DFT results

crystal, case, method, remark, result
interstitial Ru atom in organosilicate glass (SiCOH) with 25% CH2 bridges, "+3 charge state, Fermi level at the middle of the gap, averaged over supercells using the most stable site in each", PBEsol on r2SCAN geometries, not checked against measurements; the glass is a bond-switching model; an electronic state is unsure; this method may prefer other sites, solution energy with respect to elemental bulk Ru 11.98 eV; formation energy with μ_Ru set to the energy of an isolated Ru atom 4.22 eV
borophosphosilicate glass with three B and two P to 14 Si (modelled as Si28B6P4O75), "one HF molecule, at one cell's lowest site, centred 2.58 Å from the nearest atom of the undisturbed glass, closest contact H to O 1.56 Å", r2SCAN+rVV10, "not checked against measurements; the glass is a bond-switching model; for the intact gas, which may also react with the glass", "solution energy (relative to the free gas, negative if bound) -0.90 eV; ΔZPE of dissolution 0.07 eV"